{"compound": "a-InGaZnO4 (cooling rate 270 K/ps)", "system": "O atom (bonded to 2 In and 2 Ga; 2.87 Å from the defect) at an O vacancy holding one H (charge +1; as H on metal; the missing O was bonded to 1 In and 2 Zn; nearest metals Zn at 1.8 Å, In at 2.2 Å, Zn at 2.3 Å, In at 2.8 Å and Ga at 3.1 Å)", "method": "LAK on r²SCAN geometries", "remark": "such values missed their lab check; a learned potential made the glass; includes a lasting rearrangement of the glass", "¹⁷O QCC (C_Q) [MHz]": 3.42}